Formula  System  Method  Result
rs-Zn0.67Mg0.33O with 8.33 cation% Ca  stress-free, one quasi-random Zn28Mg16Ca4O48 cell  r2SCAN+rVV10  effective coordination number of Zn 5.9; mean bond length around Zn 2.136 Å; effective coordination number of Mg 5.9; mean bond length around Mg 2.111 Å; effective coordination number of Ca 6.0; mean bond length around Ca 2.254 Å
layered hexagonal phase of ZnO with lanthanum on 4.17% of the cation sites and a compensating cation-vacancy concentration of 2.08% of those sites, constrained to stay flat  stress-free, one quasi-random Zn45La2O48 cell  r2SCAN+rVV10  effective coordination number of Zn 4.3; mean bond length around Zn 2.021 Å; effective coordination number of La 4.8; mean bond length around La 2.351 Å; effective coordination number of O 4.2; mean bond length around O 2.025 Å